With r2SCAN-D4/SMD//B3LYP-D4, we obtain for the aqueous acid etch step on an oxidized Ge nitride surface (cluster Ge(OH)3-NH2, Ge-N bond hydrolyzed with H3O⁺) (extra explicit waters: 3, etchant: 1 M, mechanism: associative) (remark: this method missed its lab check; in ωB97M-V/SMD it lies below a neighboring minimum, so is no barrier from that side) a ΔG of TS2 vs. separated reactants (H transfer, 25 °C) of -28.0 kJ mol⁻¹. With PBEsol ΔSCF on r2SCAN+rVV10 geometries, we obtain for a Cl atom (bonded to B; accepting 2 H bonds from O) of intact adsorbed BCl3 on InGaZnO4 (amorphous, 6.9 surface OH per nm²) (adsorption density 0.86 nm⁻²) (remark: its lab check passed, but had no case like this; one small patch, and a learned potential made the glass; the surface is metastable, as it has a lower form; a bond of the surface opens) a binding energy E_b of the chlorine 2p3/2 level with respect to the vacuum level of the surface without adsorbates (calibrated to one measured line) of 204.04 eV. With r2SCAN+rVV10, we obtain for the reaction Si-C + NH3 → Si-NH2 + H-C of one molecule with one Si-C bond in a-SiCN:H (21 at.% H, Si46N32C26H28) (one bond chosen as representative, 1.88 Å long, coordination 2 N + 2 C at the attacked Si and 1 H + 3 Si at the leaving C, angles to the bond at that C 109°, 114°, 116°) (remark: not checked against measurements; the glass is a bond-switching model; this glass's gap and easiest reactions may be those of defects) an E(pre-reaction complex) − E(empty glass) − E(free molecule) of -0.64 eV. With r2SCAN meta-GGA, we obtain for an In atom (bonded to 5 O; to 6 O without the defect; 2.73 Å from the defect) at an O vacancy (charge +2; the missing O was bonded to 3 In and 2 Zn; nearest metals In at 2.0 Å, In at 2.4 Å, Zn at 2.5 Å, Zn at 2.7 Å and In at 2.7 Å) in a-In-Zn-O (cation ratio In:Zn = 1:1) (remark: such values missed their lab check, which had only other elements; a learned potential made the glass) a ¹¹⁵In quadrupolar coupling constant C_Q of -212 MHz and a quadrupole asymmetry parameter η of 0.75. With DFT (PBEsol), we obtain for a 4-atom Au cluster on Mo(110) (lowest form found, unreacted with the surface) (remark: the same calculation in r2SCAN+rVV10 missed its lab check; a larger cell may hold a lower, longer shape) an E_b/n relative to isolated adatoms (positive = attractive) of 0.10 eV, an energy required to detach a single atom from the cluster onto the bare surface as an isolated adatom of 0.16 eV, an E/atom above the bulk metal of -0.44 eV, a binding energy per atom relative to free atoms (positive = bound) of 4.17 eV and a reaction energy for dissociation into adsorbed fragments of 2 and 2 atoms of 0.22 eV. With ωB97M-V//ωB97X-D3(BJ), we obtain for the gas-phase ion-pair formation e⁻ + dmap → (CH3)2NCH2CHO⁺ + CH3⁻ + e⁻ (parent molecule: 1-dimethylamino-2-propoxyl radical) (remark: not checked against measurements) a 0 K thermochemical threshold energy of 8.25 eV. With ωB97M-V//ωB97X-D3(BJ), we obtain for gaseous AsO2(OH) (name: hydroxodioxoarsenic) an oxygen 2p content of the orbital containing the added electron in the relaxed negative ion of 55 %, an arsenic 4p content of the orbital containing the added electron in the relaxed negative ion of 18 %, an arsenic 4s content of the orbital containing the added electron in the relaxed negative ion of 18 %, a share of the attached electron's orbital in the relaxed anion not accounted for by the isolated atoms' occupied shells of 7 % and an RMS orbital radius of the additional electron in the relaxed negative ion of 1.8 Å. Calculations on an O atom (bonded to O, and to Hf of the surface) of intact adsorbed O3 on hydroxylated m-HfO2(-111) slab with 2.3 singly coordinated and 2.3 bridge-bonded OH groups per nm² of surface (adsorption density 0.76 nm⁻²) with r2SCAN+rVV10 yield a length of the O–O bond of 1.31 Å, a distance from adsorbate O to the bonded surface Hf atom of 2.32 Å and a height relative to the topmost heavy atom of the surface before adsorption of 0.7 Å.